Relaxed structures from a DFT study of these cases:
- C on O's site with added H near the interface of amorphous SiO2 on amorphous InGaZnO4 (model 2)
- C on O's site near the interface of amorphous SiO2 on amorphous InGaZnO4 (model 2)

They can include metastable forms and reference structures, such as a clean host or a free molecule. Learned potentials proposed many of the starting structures, and made any amorphous part.

A periodic cell (CGa20HIn20O149Si35Zn20, charge +2, net moment 1 μB), relaxed in r2SCAN:
246
Lattice="11 0 0 0 11 0 0 0 26.7144" pbc="T T T"
O 4.714 3.23 0.04
In 10.961 9.069 0.022
In 8.431 5.903 0.127
O 3.482 9.097 0.113
Zn 9.003 1.213 0.226
O 6.979 1.549 0.209
Zn 10.729 3.561 0.585
O 7.205 4.059 0.599
O 6.669 6.98 0.728
Zn 5.856 0.237 0.922
O 6.747 9.549 0.897
O 9.707 10.578 0.964
Ga 2.506 10.546 1.067
Zn 2.642 7.615 1.226
O 9.689 7.825 1.241
Zn 2.338 2.571 1.725
O 3.93 6.29 1.698
O 4.189 0.1 1.753
O 9.579 2.462 1.832
O 1.42 9.212 1.818
O 1.032 4.122 1.983
O 1.572 0.87 2.14
O 9.1 5.377 2.102
In 8.455 9.27 2.221
Zn 10.702 6.629 2.332
Zn 10.538 0.734 2.424
In 7.892 3.492 2.572
In 5.703 6.708 2.571
O 1.463 6.883 2.964
O 3.43 3.322 3.074
In 2.797 5.28 3.151
O 6.601 2.055 3.352
O 7.45 7.691 3.423
Ga 4.549 10.297 3.399
O 8.939 10.845 3.517
O 6.747 5.131 3.629
Ga 1.621 8.634 3.637
In 0.024 3.604 3.711
O 3.523 8.801 3.735
Ga 8.489 6.049 3.812
O 6.34 10.223 3.75
Zn 4.822 2.425 4.001
Zn 1.917 0.821 4.166
O 0.213 1.682 4.334
Ga 7.364 0.7 4.375
O 9.145 4.12 4.376
O 10.031 6.85 4.415
O 3.83 0.652 4.453
O 4.411 6.286 4.451
O 0.897 10.035 4.644
O 1.497 4.704 5.036
Zn 10.103 0.112 5.133
Zn 6.883 8.705 5.086
Ga 5.756 5.203 5.301
Ga 3.713 7.737 5.481
O 8.643 1.362 5.614
O 4.613 3.687 5.602
O 1.79 7.814 5.582
Ga 2.773 3.724 6.016
In 0.248 6.387 6.048
O 5.046 9.006 5.989
O 6.665 6.809 6.13
O 8.326 9.553 6.077
O 6.178 0.995 6.151
In 9.028 3.274 6.345
In 4.346 0.024 6.413
O 2.499 1.898 6.405
O 7.08 4.298 6.372
Ga 1.092 9.514 6.494
O 10.996 0.023 6.962
O 9.574 5.357 7.04
Zn 6.105 2.755 7.116
O 3.949 6.759 7.138
Zn 7.839 0.443 7.205
Ga 0.902 1.552 7.35
Ga 7.767 5.858 7.278
O 2.699 9.94 7.254
O 10.861 3.051 7.374
Zn 5.582 7.757 7.537
O 10.897 8.39 7.55
Ga 9.086 8.841 7.542
O 2.729 4.199 7.796
O 7.955 2.358 8.083
O 1.025 6.235 8.309
Zn 3.376 2.394 8.367
Ga 2.893 5.956 8.361
O 4.499 0.589 8.49
Zn 10.934 4.613 8.501
O 8.338 7.386 8.453
O 8.446 10.231 8.675
O 5.225 3.065 8.825
O 6.742 5.492 8.928
O 1.735 1.543 9.049
O 5.452 8.787 9.099
In 3.571 9.781 9.142
Ga 0.673 7.879 9.374
O 2.616 7.896 9.643
Ga 8.51 2.811 9.75
Zn 9.966 10.823 9.792
Ga 5.454 4.551 9.941
Ga 8.161 6.134 9.937
O 9.971 1.747 10.037
O 9.286 4.609 9.976
O 3.819 5.576 10.047
In 7.173 9.24 10.115
O 0.501 9.668 10.094
In 5.222 1.376 10.316
Ga 0.696 2.269 10.357
O 1.085 4.102 10.464
O 10.759 7.103 10.862
O 7.297 2.187 11.048
O 3.576 10.911 11.009
O 4.477 3.274 11.239
Ga 3.515 7.273 11.194
O 7.889 7.467 11.191
Ga 2.813 4.324 11.295
O 8.881 10.078 11.348
Zn 10.684 5.211 11.401
O 6.187 10.7 11.35
O 6.566 4.958 11.549
In 1.621 10.426 11.698
O 0.899 1.349 11.898
O 5.167 7.851 11.879
In 9.661 8.356 12.208
O 2.606 6.035 12.308
O 2.751 8.722 12.348
Zn 6.174 3.311 12.422
In 7.784 0.575 12.45
In 4.617 9.791 12.559
In 6.611 6.644 12.742
O 2.394 3.569 12.913
C 10.207 4.989 13.342
Zn 1.685 7.438 13.361
O 6.332 1.852 13.608
O 0.274 8.769 13.594
O 8.781 7.038 13.716
In 1.409 2.003 13.822
O 9.374 4.146 13.799
O 1.778 10.924 13.884
O 8.489 10.498 14.024
H 10.837 5.435 14.14
O 5.032 5.82 14.247
In 3.069 4.948 14.286
O 5.309 10.537 14.294
O 10.574 2.122 14.693
Si 0.883 9.859 14.708
Si 5.452 1.056 14.757
O 3.959 1.727 14.929
O 6.729 7.54 14.997
O 2.091 6.605 15.162
Si 9.702 3.259 15.31
Si 8.355 7.379 15.267
O 2.054 3.404 15.412
Si 5.332 6.868 15.477
O 4.22 8.026 15.544
Si 9.117 10.288 15.477
O 10.709 10.546 15.521
O 8.269 2.758 15.83
O 1.831 9.107 15.762
O 8.939 8.719 15.881
Si 3.309 2.667 16.093
Si 2.702 7.815 16.108
O 6.153 1.276 16.209
O 4.38 3.879 16.296
O 10.359 4.342 16.311
O 8.602 6.183 16.311
O 8.498 0.2 16.639
Si 7.649 1.548 16.762
O 5.46 6.147 16.9
Si 9.572 5.356 17.335
O 2.829 1.849 17.353
Si 4.983 4.74 17.54
O 2.762 7.583 17.681
O 6.22 3.991 18.157
O 10.521 6.331 18.188
O 7.752 1.999 18.305
O 0.584 0.828 18.355
O 8.748 4.476 18.383
O 3.805 4.899 18.605
Si 1.885 1.782 18.66
Si 7.569 3.501 18.877
O 1.378 3.228 19.174
Si 2.686 7.948 19.268
O 9.835 9.786 19.295
Si 10.803 0.074 19.576
O 3.105 9.472 19.564
O 2.882 1.116 19.741
O 1.192 7.599 19.743
Si 10.91 6.63 19.759
Si 3.892 5.428 20.15
O 3.699 7.021 20.099
O 9.899 1.175 20.365
O 7.454 3.587 20.466
O 0.214 5.203 20.482
O 9.76 7.475 20.535
Si 2.589 10.71 20.484
Si 1.299 3.995 20.613
O 0.991 10.57 20.568
O 5.359 5.166 20.692
Si 9.291 9.024 20.669
O 2.736 4.662 20.964
O 7.697 9.076 21.009
Si 6.475 4.355 21.512
O 0.995 2.874 21.741
Si 9.37 0.645 21.815
O 7.748 0.586 21.894
O 9.835 10.043 21.864
O 3.214 10.811 21.941
Si 7.201 10.068 22.23
O 5.707 3.214 22.34
O 5.605 9.954 22.297
O 7.262 5.434 22.376
O 10.023 1.588 22.945
Si 4.368 10.672 23.041
Si 0.462 2.314 23.161
O 9.599 5.052 23.411
O 8.729 7.452 23.366
O 4.903 1.071 23.647
Si 8.227 5.916 23.573
Si 5.242 2.638 23.746
O 7.803 9.801 23.718
O 1.367 1.265 24.029
O 0.477 3.539 24.197
O 3.873 3.367 24.267
O 0.927 6.056 24.29
O 3.742 9.835 24.259
Si 8.825 8.719 24.372
Si 10.765 4.942 24.495
O 6.417 2.947 24.829
O 10.28 9.198 24.804
O 3.232 7.301 24.859
O 7.565 5.694 24.998
Si 3.957 8.671 25.343
Si 2.021 6.389 25.43
O 5.555 8.425 25.422
Si 1.16 1.299 25.649
Si 3.406 3.55 25.795
O 8.128 8.267 25.796
O 2.668 4.968 26
O 10.229 4.953 26.049
O 10.742 1.88 26.178
O 2.339 2.365 26.307
O 1.468 10.832 26.252
Si 6.336 3.011 26.447
Si 6.695 8.322 26.53
O 1.265 7.197 26.613

A periodic cell (CGa20HIn20O149Si35Zn20, charge +1, net moment 2 μB), relaxed in r2SCAN:
246
Lattice="11 0 0 0 11 0 0 0 26.7144" pbc="T T T"
In 8.391 5.773 0.087
In 10.983 9.025 0.066
Zn 9.017 1.154 0.239
O 6.982 1.443 0.163
O 3.516 9.04 0.157
O 7.243 3.942 0.542
Zn 10.727 3.508 0.612
O 6.702 6.893 0.75
O 6.787 9.468 0.909
Zn 5.881 0.153 0.954
O 9.734 10.539 0.998
Ga 2.537 10.506 1.106
Zn 2.654 7.552 1.239
O 9.726 7.805 1.303
Zn 2.353 2.542 1.72
O 3.948 6.234 1.703
O 4.222 0.042 1.788
O 9.547 2.408 1.809
O 1.435 9.165 1.82
O 1.02 4.073 2.014
O 9.071 5.326 2.103
O 1.615 0.84 2.159
Zn 10.701 6.549 2.349
In 8.48 9.224 2.265
Zn 10.559 0.715 2.445
In 7.891 3.439 2.585
In 5.716 6.653 2.595
O 3.497 3.308 3.006
O 1.472 6.825 2.963
In 2.825 5.237 3.19
O 6.601 2.008 3.37
O 7.457 7.64 3.466
Ga 4.557 10.258 3.454
O 8.931 10.809 3.546
Ga 1.614 8.585 3.639
O 6.749 5.067 3.657
O 3.52 8.755 3.722
In 0.045 3.59 3.777
Ga 8.487 5.988 3.84
O 6.354 10.185 3.767
Zn 4.819 2.396 4.019
Zn 1.913 0.816 4.236
O 0.163 1.629 4.271
Ga 7.359 0.665 4.416
O 9.145 4.068 4.414
O 4.435 6.252 4.43
O 10.05 6.748 4.448
O 3.848 0.626 4.475
O 0.904 10.004 4.627
O 1.524 4.631 5.09
Zn 6.873 8.682 5.116
Zn 10.083 0.089 5.15
Ga 5.733 5.146 5.34
Ga 3.708 7.715 5.451
O 4.576 3.637 5.619
O 1.779 7.773 5.565
O 8.621 1.331 5.653
O 5.016 9.013 5.978
Ga 2.762 3.608 6.119
In 0.249 6.315 6.109
O 8.294 9.561 6.117
O 6.159 0.968 6.225
O 6.655 6.74 6.16
O 2.379 1.788 6.307
In 9.023 3.233 6.405
O 7.047 4.236 6.422
In 4.28 0.089 6.487
Ga 1.081 9.465 6.467
O 10.966 10.95 6.945
O 3.958 6.671 7.034
O 9.565 5.289 7.146
Zn 6.122 2.694 7.237
Zn 7.827 0.381 7.273
Ga 7.748 5.795 7.339
O 2.675 9.904 7.261
Ga 0.887 1.46 7.404
O 10.867 2.982 7.431
Zn 5.548 7.745 7.484
O 10.876 8.32 7.495
Ga 9.061 8.846 7.58
O 2.769 4.105 7.888
O 8.018 2.267 8.133
O 1.051 6.099 8.219
Ga 2.951 5.934 8.347
O 8.282 7.388 8.397
O 4.424 0.628 8.569
Zn 10.988 4.492 8.624
Zn 3.32 2.494 8.837
O 8.35 10.127 8.787
O 5.39 3.077 8.986
O 1.652 1.404 9.093
O 7.187 5.264 9.09
O 5.4 8.703 9.071
In 3.549 9.727 9.143
Ga 0.655 7.8 9.256
O 2.569 7.779 9.55
Ga 8.564 2.708 9.804
O 4.135 5.737 9.81
Ga 8.724 6.171 9.842
Ga 5.642 4.649 9.906
Zn 9.809 10.625 9.992
O 0.41 9.528 10.125
O 9.938 1.54 10.188
O 9.473 4.386 10.175
In 7.033 8.977 10.271
In 5.26 1.362 10.398
O 10.405 6.988 10.387
Ga 0.681 2.012 10.498
O 3.669 2.664 10.827
O 1.034 3.829 10.832
O 3.501 10.638 11.024
O 7.321 2.179 11.108
Ga 3.729 7.112 11.079
O 7.905 7.162 11.182
O 6.084 10.644 11.301
O 8.704 9.802 11.515
Ga 2.742 3.958 11.631
O 5.893 4.766 11.747
In 1.593 10.16 11.71
O 5.329 7.873 11.845
Zn 10.564 4.635 11.882
O 0.89 1.116 12.082
O 2.966 5.741 12.23
In 9.659 8.062 12.185
O 2.76 8.326 12.228
In 7.606 0.44 12.446
Zn 6.873 3.404 12.679
In 4.446 9.682 12.695
In 6.7 6.432 12.758
Zn 1.598 7.108 13.133
C 10.794 6.167 13.19
O 0.352 8.966 13.311
O 2.593 3.448 13.401
O 6.176 1.844 13.515
O 10.313 3.439 13.61
O 8.069 4.727 13.559
O 8.239 7.567 13.803
O 2.423 10.513 13.761
O 8.979 0.702 13.854
In 0.98 2.095 13.87
H 10.512 6.168 14.243
O 5.606 10.469 14.182
In 3.493 5.069 14.263
O 5.297 6.212 14.394
Si 1.156 9.848 14.483
Si 9.127 4.025 14.601
Si 5.601 0.977 14.774
O 0.164 0.047 14.969
O 2.204 6.537 15.047
Si 9.525 10.97 15.15
O 4.141 1.523 15.233
Si 8.219 8.075 15.347
O 9.006 9.467 15.341
O 8.233 2.959 15.414
O 4.076 8.228 15.635
O 1.634 2.479 15.714
Si 5.334 7.21 15.709
O 9.826 4.898 15.807
O 6.653 8.101 15.774
O 1.491 8.938 15.761
O 6.574 1.095 16.08
Si 3.154 2.407 16.143
Si 2.565 7.778 16.063
O 3.874 3.978 16.151
O 9.184 0.763 16.504
Si 7.958 1.812 16.519
O 8.935 7.174 16.457
O 5.13 6.185 16.945
Si 9.379 5.773 17.113
Si 4.646 4.724 17.438
O 2.567 7.492 17.632
O 3.147 1.947 17.673
O 5.886 3.835 17.883
O 8.168 5.061 17.906
O 7.972 2.408 18.013
O 10.529 6.099 18.194
O 0.736 0.769 18.412
Si 7.37 3.804 18.54
O 3.615 4.842 18.644
Si 2.004 1.758 18.799
Si 2.569 7.902 19.206
O 1.388 3.174 19.271
O 9.858 9.756 19.266
O 2.983 9.439 19.457
Si 10.847 0.034 19.573
Si 10.844 6.519 19.741
O 1.111 7.513 19.755
O 2.888 1.064 19.968
O 3.631 7.028 20.033
O 7.363 3.838 20.145
Si 3.792 5.437 20.156
O 9.92 1.121 20.362
O 0.133 5.133 20.544
O 9.679 7.407 20.45
Si 2.555 10.589 20.532
Si 9.283 8.974 20.619
O 0.957 10.489 20.632
Si 1.261 3.969 20.679
O 5.264 5.222 20.703
O 2.665 4.707 21.041
O 7.691 9.037 20.977
Si 6.483 4.431 21.38
Si 9.389 0.577 21.806
O 0.992 2.838 21.8
O 9.819 9.964 21.846
O 7.767 0.528 21.904
O 3.189 10.47 21.982
Si 7.233 10.003 22.233
O 5.845 3.238 22.256
O 7.333 5.458 22.255
O 5.642 9.868 22.326
O 10.035 1.503 22.956
Si 4.393 10.6 23.03
Si 0.458 2.249 23.198
O 4.863 1.095 23.401
O 9.608 4.973 23.409
O 8.803 7.391 23.372
Si 8.248 5.865 23.524
Si 5.293 2.624 23.626
O 7.834 9.721 23.722
O 1.381 1.204 24.045
O 3.94 3.36 24.197
O 0.468 3.471 24.241
O 0.928 6 24.291
Si 8.862 8.652 24.389
O 3.877 9.904 24.383
Si 10.767 4.885 24.505
O 6.45 2.817 24.759
O 3.203 7.339 24.819
O 10.3 9.158 24.843
O 7.54 5.62 24.926
Si 2.041 6.367 25.407
Si 3.99 8.648 25.381
O 5.573 8.31 25.458
Si 1.202 1.257 25.67
Si 3.456 3.52 25.729
O 8.155 8.164 25.799
O 2.739 4.952 25.933
O 10.223 4.902 26.056
O 10.783 1.825 26.211
O 2.378 2.352 26.271
O 1.523 10.795 26.274
Si 6.364 2.904 26.38
O 1.287 7.139 26.612
Si 6.73 8.237 26.551
O 4.757 3.177 26.683

A periodic cell (CGa20HIn20O149Si35Zn20, charge +2, net moment 1 μB), relaxed in r2SCAN:
246
Lattice="11 0 0 0 11 0 0 0 26.7144" pbc="T T T"
In 8.355 5.728 0.049
In 0.011 9.026 0.096
Zn 9.002 1.191 0.239
O 6.972 1.431 0.17
O 3.522 9.051 0.166
O 7.229 3.922 0.545
Zn 10.723 3.52 0.607
O 6.703 6.876 0.757
Zn 5.862 0.126 0.913
O 6.788 9.453 0.915
Ga 2.548 10.513 1.118
O 9.718 10.584 1.066
Zn 2.664 7.556 1.238
O 9.754 7.868 1.358
Zn 2.338 2.553 1.7
O 3.944 6.222 1.697
O 4.231 0.046 1.805
O 9.547 2.412 1.812
O 1.444 9.18 1.834
O 1.01 4.08 2.013
O 9.066 5.343 2.082
O 1.616 0.848 2.185
Zn 10.704 6.543 2.341
In 8.442 9.204 2.298
Zn 10.571 0.733 2.482
In 7.893 3.441 2.585
In 5.711 6.633 2.591
O 3.456 3.296 3.024
O 1.476 6.833 2.953
In 2.816 5.24 3.184
O 6.599 2.03 3.402
O 7.45 7.634 3.473
Ga 4.59 10.251 3.461
O 9.014 10.826 3.529
Ga 1.619 8.585 3.644
O 6.757 5.064 3.652
O 3.534 8.759 3.725
In 0.058 3.591 3.785
Ga 8.493 5.984 3.831
O 6.408 10.197 3.767
Zn 4.8 2.402 4.007
O 0.137 1.607 4.243
Zn 1.926 0.833 4.29
O 9.148 4.053 4.402
O 4.44 6.242 4.422
O 10.057 6.731 4.441
O 3.881 0.612 4.493
Ga 7.295 0.708 4.492
O 0.89 10.003 4.637
O 1.524 4.639 5.081
Zn 6.901 8.661 5.137
Zn 10.054 10.991 5.196
Ga 5.739 5.142 5.334
Ga 3.724 7.71 5.443
O 4.584 3.628 5.622
O 1.792 7.773 5.554
O 8.649 1.296 5.658
O 5.048 9.008 5.964
O 8.407 9.541 6.035
Ga 2.764 3.615 6.107
In 0.251 6.315 6.116
O 6.199 0.959 6.229
O 2.334 1.798 6.235
O 6.66 6.739 6.153
In 9.036 3.243 6.4
O 7.058 4.233 6.405
In 4.319 0.059 6.498
Ga 1.105 9.452 6.472
O 10.98 10.955 6.934
O 3.965 6.667 7.022
O 9.569 5.29 7.133
Zn 6.117 2.718 7.24
Zn 7.853 0.418 7.332
Ga 7.76 5.797 7.331
O 2.695 9.901 7.254
Ga 0.89 1.476 7.396
O 10.874 2.997 7.416
Zn 5.549 7.727 7.494
O 10.896 8.321 7.487
Ga 9.08 8.842 7.567
O 2.776 4.104 7.874
O 8.023 2.291 8.121
O 1.056 6.094 8.211
Ga 2.956 5.938 8.343
O 8.287 7.393 8.376
O 4.434 0.638 8.554
Zn 0.007 4.485 8.652
Zn 3.333 2.51 8.843
O 8.357 10.127 8.751
O 5.397 3.081 8.987
O 5.409 8.734 9.043
O 1.668 1.414 9.07
O 7.192 5.27 9.074
In 3.547 9.736 9.153
Ga 0.664 7.802 9.26
O 2.576 7.777 9.535
Ga 8.569 2.71 9.81
O 4.149 5.747 9.794
Ga 8.729 6.175 9.836
Ga 5.653 4.656 9.906
Zn 9.802 10.617 10
O 9.952 1.536 10.134
O 0.422 9.541 10.099
O 9.474 4.387 10.169
In 7.011 8.963 10.292
In 5.257 1.367 10.41
O 10.402 6.999 10.374
Ga 0.69 2.005 10.484
O 3.666 2.67 10.821
O 1.03 3.832 10.8
O 3.495 10.649 11.023
O 7.327 2.17 11.102
Ga 3.734 7.107 11.078
O 7.903 7.154 11.175
O 6.074 10.645 11.293
O 8.692 9.795 11.497
Ga 2.732 3.96 11.628
O 5.904 4.765 11.737
In 1.585 10.16 11.709
O 5.337 7.883 11.826
Zn 10.564 4.623 11.886
O 0.886 1.119 12.07
O 2.972 5.739 12.221
In 9.652 8.058 12.19
O 2.761 8.324 12.215
In 7.577 0.423 12.469
Zn 6.885 3.404 12.679
In 4.43 9.681 12.706
In 6.7 6.428 12.762
Zn 1.604 7.106 13.133
C 10.797 6.167 13.182
O 0.351 8.971 13.293
O 2.571 3.449 13.391
O 6.159 1.855 13.507
O 8.074 4.733 13.55
O 10.311 3.442 13.6
O 8.987 0.699 13.834
O 8.234 7.573 13.794
O 2.424 10.505 13.752
In 0.968 2.09 13.87
H 10.52 6.168 14.237
O 5.627 10.479 14.159
In 3.484 5.055 14.272
O 5.285 6.211 14.38
Si 1.153 9.845 14.476
Si 9.127 4.03 14.599
Si 5.597 0.984 14.772
O 0.163 0.048 14.956
O 2.2 6.534 15.04
Si 9.523 10.972 15.14
O 4.131 1.508 15.233
Si 8.215 8.077 15.343
O 9 9.471 15.327
O 8.229 2.959 15.398
O 4.07 8.228 15.621
O 1.629 2.473 15.709
Si 5.327 7.205 15.701
O 1.482 8.93 15.749
O 9.825 4.899 15.804
O 6.648 8.093 15.763
O 6.573 1.101 16.071
Si 3.146 2.394 16.148
Si 2.561 7.776 16.059
O 3.868 3.964 16.15
O 8.941 7.177 16.445
O 9.184 0.769 16.49
Si 7.958 1.817 16.512
O 5.116 6.177 16.93
Si 9.373 5.776 17.111
Si 4.639 4.718 17.437
O 2.565 7.497 17.627
O 3.135 1.934 17.676
O 5.879 3.83 17.881
O 8.151 5.068 17.889
O 7.975 2.415 18.004
O 10.514 6.097 18.201
O 0.724 0.764 18.425
Si 7.366 3.808 18.532
O 3.608 4.841 18.642
Si 1.995 1.751 18.808
Si 2.561 7.903 19.204
O 1.383 3.17 19.276
O 9.847 9.753 19.287
O 2.973 9.44 19.459
Si 10.837 0.03 19.588
Si 10.838 6.518 19.746
O 1.102 7.515 19.747
O 2.878 1.061 19.979
O 3.621 7.028 20.031
O 7.364 3.845 20.138
Si 3.788 5.437 20.153
O 9.91 1.115 20.381
O 9.677 7.401 20.469
Si 2.545 10.584 20.539
O 0.134 5.133 20.551
Si 9.279 8.967 20.638
O 0.948 10.485 20.647
Si 1.262 3.968 20.681
O 5.263 5.231 20.696
O 2.668 4.702 21.043
O 7.688 9.025 21.003
Si 6.49 4.451 21.369
Si 9.385 0.571 21.826
O 0.991 2.841 21.809
O 7.763 0.519 21.938
O 9.813 9.957 21.872
O 3.177 10.459 21.992
O 7.349 5.492 22.226
O 5.858 3.268 22.269
O 5.635 9.865 22.341
Si 7.226 9.994 22.251
O 10.034 1.5 22.974
Si 4.385 10.606 23.029
Si 0.457 2.248 23.201
O 4.85 1.108 23.381
O 9.604 4.956 23.407
O 8.855 7.386 23.407
Si 8.256 5.869 23.506
Si 5.287 2.633 23.617
O 7.812 9.698 23.749
O 1.377 1.2 24.056
O 3.935 3.365 24.201
O 0.472 3.467 24.255
O 0.917 6.007 24.3
Si 8.859 8.654 24.413
O 3.884 9.924 24.401
Si 10.765 4.881 24.5
O 6.437 2.804 24.766
O 3.193 7.351 24.832
O 7.514 5.613 24.893
O 10.271 9.22 24.905
Si 2.034 6.371 25.41
Si 3.99 8.658 25.384
O 5.571 8.305 25.47
Si 1.189 1.257 25.674
Si 3.446 3.523 25.728
O 8.162 8.132 25.821
O 2.729 4.955 25.941
O 10.21 4.903 26.053
O 10.77 1.821 26.223
O 2.364 2.356 26.282
O 1.507 10.801 26.302
Si 6.343 2.888 26.38
O 1.282 7.145 26.623
Si 6.73 8.218 26.556
O 4.74 3.168 26.692

A periodic cell (CGa20HIn20O149Si35Zn20, charge +2, net moment 1 μB), relaxed in r2SCAN:
246
Lattice="11 0 0 0 11 0 0 0 26.7144" pbc="T T T"
In 8.429 5.783 0.103
In 0.015 9.001 0.056
O 3.544 9.022 0.149
Zn 9.055 1.132 0.24
O 7.024 1.441 0.176
O 7.276 3.935 0.549
Zn 10.77 3.492 0.591
O 6.725 6.889 0.761
Zn 5.907 0.147 0.934
O 6.798 9.455 0.923
O 9.76 10.511 1.005
Ga 2.571 10.479 1.095
Zn 2.697 7.529 1.226
O 9.751 7.766 1.288
Zn 2.402 2.51 1.714
O 3.973 6.208 1.725
O 4.257 0.013 1.79
O 9.613 2.398 1.846
O 1.473 9.134 1.819
O 1.072 4.05 2.001
O 9.108 5.301 2.121
O 1.649 0.81 2.16
Zn 10.733 6.525 2.341
In 8.5 9.182 2.251
Zn 10.599 0.664 2.437
In 7.917 3.414 2.575
In 5.748 6.623 2.606
O 1.49 6.792 2.99
O 3.493 3.255 3.072
In 2.839 5.198 3.18
O 6.636 1.974 3.367
Ga 4.593 10.217 3.447
O 7.488 7.608 3.48
Ga 1.651 8.554 3.629
O 8.96 10.747 3.556
In 0.037 3.514 3.707
O 6.782 5.037 3.675
O 3.555 8.712 3.738
Ga 8.521 5.956 3.848
O 6.382 10.138 3.802
Zn 4.86 2.35 4.029
Zn 1.95 0.769 4.216
O 0.199 1.579 4.292
Ga 7.396 0.625 4.397
O 9.175 4.024 4.419
O 3.879 0.582 4.474
O 4.473 6.204 4.455
O 10.064 6.738 4.475
O 0.955 9.953 4.637
Zn 10.118 0.031 5.138
O 1.534 4.572 5.085
Zn 6.923 8.64 5.144
Ga 5.785 5.119 5.361
Ga 3.742 7.669 5.457
O 1.807 7.72 5.607
O 8.643 1.263 5.657
O 4.628 3.593 5.661
O 5.044 8.958 6.001
Ga 2.79 3.541 6.071
In 0.301 6.226 6.07
O 6.169 0.935 6.224
O 6.719 6.733 6.204
O 8.316 9.495 6.22
O 2.409 1.734 6.319
In 9.053 3.158 6.398
O 7.107 4.217 6.443
In 4.317 0.028 6.477
Ga 1.133 9.409 6.478
O 10.976 10.875 6.927
O 9.659 5.178 7.121
O 3.99 6.622 7.054
Zn 6.114 2.676 7.214
Zn 7.811 0.292 7.261
Ga 7.861 5.779 7.32
O 2.712 9.889 7.281
Ga 0.901 1.375 7.375
O 10.85 2.862 7.516
Zn 5.566 7.706 7.517
O 10.969 8.35 7.636
Ga 9.138 8.826 7.681
O 2.713 4.024 7.861
O 7.976 2.171 8.12
Ga 2.973 5.823 8.304
O 1.103 6.091 8.274
O 8.596 7.24 8.443
O 4.455 0.655 8.576
Zn 0.112 4.417 8.598
Zn 3.298 2.406 8.777
O 8.312 10.046 8.875
O 5.392 3.122 8.973
O 7.064 5.408 9.039
O 1.664 1.217 9.071
O 5.394 8.714 9.073
In 3.567 9.79 9.178
Ga 0.704 7.766 9.316
O 2.531 7.938 9.702
Ga 8.492 2.598 9.785
O 4.059 5.774 9.823
Ga 5.581 4.704 9.875
Ga 8.595 6.069 9.92
Zn 9.669 10.63 10.14
O 9.925 1.523 10.22
O 9.277 4.3 10.215
In 5.257 1.456 10.395
In 6.921 9.026 10.382
Ga 0.724 1.888 10.45
O 10.696 6.549 10.535
O 0.048 9.243 10.481
O 0.958 3.743 10.732
O 3.594 2.688 10.764
O 7.27 2.161 11.138
Ga 3.683 7.165 11.135
O 3.363 10.637 11.065
O 8.035 7.248 11.219
O 5.927 10.713 11.344
Ga 2.667 3.982 11.582
O 5.947 4.852 11.689
O 8.482 9.938 11.656
Zn 10.331 4.025 11.838
O 5.343 7.936 11.843
In 1.515 10.07 11.774
C 10.813 6.52 11.891
O 0.831 1.068 12.081
O 2.934 5.744 12.205
H 10.012 5.879 12.329
O 2.765 8.338 12.396
In 9.572 8.399 12.435
In 7.38 0.488 12.63
Zn 6.889 3.481 12.64
In 6.714 6.483 12.764
In 4.366 9.759 12.757
Zn 1.407 7.082 13.052
O 2.559 3.465 13.35
O 8.141 4.735 13.495
O 0.322 9.08 13.452
O 6.084 2.041 13.576
O 10.376 3.459 13.66
O 2.371 10.653 13.841
O 8.926 0.778 13.875
In 1.071 2.023 13.883
O 8.255 7.526 13.885
In 3.405 5.12 14.249
O 5.63 10.642 14.152
O 5.269 6.228 14.367
Si 9.171 4.1 14.614
Si 1.134 9.957 14.595
Si 5.539 1.137 14.819
O 2.074 6.598 14.978
O 0.115 0.148 15.057
Si 9.468 0.045 15.174
O 4.055 1.587 15.259
O 8.962 9.519 15.264
Si 8.171 8.129 15.402
O 8.316 3.047 15.481
O 4.009 8.236 15.556
O 1.6 2.611 15.718
O 9.828 5.109 15.716
Si 5.288 7.247 15.671
O 6.583 8.182 15.721
O 1.479 9.026 15.847
Si 2.502 7.797 16.034
O 6.517 1.266 16.106
Si 3.107 2.509 16.183
O 3.851 4.061 16.155
O 9.081 0.764 16.55
Si 7.939 1.899 16.561
O 8.851 7.299 16.578
O 5.114 6.258 16.933
Si 9.389 5.87 17.105
Si 4.649 4.795 17.442
O 2.568 7.475 17.597
O 3.123 2.021 17.695
O 5.912 3.923 17.849
O 8.219 5.089 17.887
O 7.963 2.462 18.061
O 10.563 6.159 18.165
O 0.73 0.814 18.42
Si 7.38 3.879 18.55
O 3.639 4.872 18.665
Si 1.993 1.798 18.829
Si 2.578 7.926 19.169
O 1.38 3.213 19.298
O 9.856 9.795 19.259
O 2.979 9.471 19.399
Si 10.849 0.064 19.58
Si 10.855 6.559 19.727
O 1.129 7.543 19.741
O 2.889 1.087 19.974
O 3.65 7.074 20.005
O 7.353 3.929 20.148
Si 3.79 5.484 20.175
O 9.933 1.149 20.382
O 9.686 7.44 20.429
O 0.114 5.171 20.535
Si 2.565 10.597 20.51
Si 9.289 9.003 20.61
O 0.968 10.5 20.62
Si 1.249 4.018 20.699
O 5.243 5.267 20.766
O 7.701 9.057 20.976
O 2.643 4.775 21.05
Si 6.476 4.471 21.407
Si 9.401 0.593 21.821
O 0.991 2.89 21.826
O 9.832 9.981 21.844
O 7.779 0.542 21.923
O 3.212 10.452 21.954
Si 7.249 10.013 22.24
O 5.867 3.246 22.261
O 7.333 5.482 22.292
O 5.661 9.865 22.333
O 10.054 1.508 22.976
Si 4.402 10.594 23.016
Si 0.473 2.261 23.212
O 4.866 1.093 23.388
O 9.62 4.967 23.428
O 8.833 7.391 23.391
Si 8.267 5.872 23.548
Si 5.314 2.616 23.623
O 7.853 9.725 23.727
O 1.408 1.21 24.045
O 3.967 3.356 24.206
O 0.478 3.462 24.28
O 0.95 5.991 24.295
Si 8.882 8.66 24.395
O 3.885 9.895 24.372
Si 10.784 4.884 24.518
O 6.471 2.798 24.763
O 3.229 7.323 24.816
O 10.321 9.169 24.849
O 7.565 5.628 24.954
Si 2.069 6.351 25.404
Si 4.013 8.639 25.366
O 5.596 8.306 25.454
Si 1.233 1.242 25.668
Si 3.486 3.51 25.736
O 8.177 8.178 25.812
O 2.764 4.939 25.944
O 10.252 4.907 26.076
O 10.814 1.8 26.228
O 2.411 2.336 26.282
O 1.552 10.779 26.271
Si 6.396 2.898 26.381
O 1.319 7.123 26.616
Si 6.746 8.23 26.552
O 4.787 3.167 26.696
